Computed values

Formula	Space group	Case	Method	Remark	Result
hydroxylated monoclinic HfO2(-111), with 2.3 terminal OH and 2.3 bridging OH per nm²	-	recoil ejection of H from the surface, kick along the outward normal to the H atom, which has 1 H-O bond to the surface and is outermost, 1.31 nm² cell at 0 K, one trajectory after a recoil of 5.892 eV	r²SCAN molecular dynamics	-	displacement of H along the outward surface normal after 1.69 fs 0.53 Å; displacement of H along the outward surface normal after 3.93 fs 1.03 Å; displacement of H along the outward surface normal after 8.69 fs 1.52 Å; displacement of H along the outward surface normal after 16.61 fs 2.02 Å; displacement of H along the outward surface normal after 24.5 fs 2.52 Å
reaction OH* → H* + O* on Ni-terminated δ-Ni2Si(100) (axes b < a < c) precovered with 13.4 Si per nm²	-	1.05 nm² surface supercell	RPBE//rev-vdW-DF2	the barrier may be too high, as the path starts above the reactants' lowest state	change in apparent activation energy relative to the clean surface, both measured from the gas phase -1.05 eV
reaction Ir(C2H4)(acac)* → Ir(acac)* + C2H4* on Ir(100)	-	acac: acetylacetonate	harmonic transition-state theory on optB88-vdW//rev-vdW-DF2	the same calculation in rev-vdW-DF2 missed its lab check on barriers	log₁₀ of the forward rate constant kf (s⁻¹) at 200 °C -0.6; log₁₀ of the forward rate constant kf (s⁻¹) at 300 °C 1.7; log₁₀ of the forward rate constant kf (s⁻¹) at 400 °C 3.4; log10(k_rev/s⁻¹) at 300 °C, per site at unit coverages 1.6
wurtzite GaN	P63mc	Mn on Ga's site next to P on N's site, charge 0, spin 2, about C3v symmetry, nucleus: Ga with 4 N at 1.92 to 1.96 Å, 3.25 Å from the atom with the most spin, mean of 6 alike	PBEsol on HSE06 geometries	-	⁶⁹Ga quadrupolar coupling constant CQ -7.03 MHz; atomic spin population (Voronoi partitioning) 0.014 electrons
AlN(10-10), with one OH on each top Al and one H on each top N	-	band of the bend of OH bonded to Al (mixed with the Al-O stretch of OH bonded to Al; 3 modes per cell) at the reacting site before the step O-H* + Hf(NMe2)4 → O-Hf(NMe2)3* + HNMe2, 0.9 nm² cell	r²SCAN+rVV10	-	contribution of the assigned motion to the band 62 %
cadmium-doped InAlP₂ (P-4m2) with [Cd_In] = 1.4×10²¹ cm⁻³ (12.5% of that sublattice)	-	ordered alloy, periodically repeated neutral dopants, lattice constants fixed at the undoped r2SCAN values, no SOC	LAK on r²SCAN geometries	not checked against measurements	separation above the conduction band edge of the valley at 0.21 of the way from Γ to Z, undoped host 0.137 eV; variation with doping of Ec − E_CBM for the valley at 0.21 of the way from Γ to Z -0.003 eV; energy of the R-point conduction-band valley above the conduction-band minimum (undoped host) 0.324 eV; shift on doping of the R conduction valley relative to the conduction band minimum 0.002 eV
Zr diffusion along the Σ3 (112)[1-10] symmetric tilt grain boundary in bcc Mo	-	-	DFT (PBEsol)	the same calculation in r2SCAN missed its lab check	vacancy-mediated migration barrier of substitutional Zr on Mo sites along [11̄0], as an Zr–vacancy pair 1.66 eV; vacancy-mediated migration barrier of substitutional Zr on Mo sites along [111̄], as an Zr–vacancy pair 1.70 eV
indium zinc oxide (amorphous, 5 In per 1 Zn)	-	In atom (bonded to 6 O at 2.10 to 2.22 Å), undefected host, quenched structure no. 3	HSE06 on r²SCAN geometries	such values missed their lab check, which had only other elements; a learned potential made the glass	¹¹⁵In NQCC (C_Q) -156 MHz